Calculated properties

r²SCAN predicts that Zr$_3$HfSb$_2$ [P1, triclinic] has an average distance from Hf to its 5 nearest neighbors of 2.954 Å.